Simulation summary

| Formula | Symmetry | System | Method | ΔE_f [eV per atom] | measured |
|---|---|---|---|---|---|
| PSF3 | P21/c | - | r2SCAN+D4 | -2.1 | - |
| PI₃·H₂O | Cm | - | optB86b-vdW | -0.4 | - |
| V₂O₅ | Cmcm | - | r2SCAN+rVV10 | -2.4 | V2O5 (orthorhombic, Pmmn): formation enthalpy = -1551 kJ/mol (298 K) |
| AgSbS₂ | C2 | - | r2SCAN+rVV10 | -0.2 | AgSbS2 (phase not stated): formation enthalpy = -103 kJ/mol (298 K, EMF) |
| LiSnF₃ | P6₃mc | - | HSE06+D3 | -2.6 | - |
| Ra₂PdTeO₆ | Fm3̄m | - | HSE | -1.7 | - |
| NaZr₄S₈ | P3̄m1 | no spin | GGA-PBE | -1.6 | - |
| Sr₂Ta₂O₇ | Cmc2₁ | - | r²SCAN | -3.3 | - |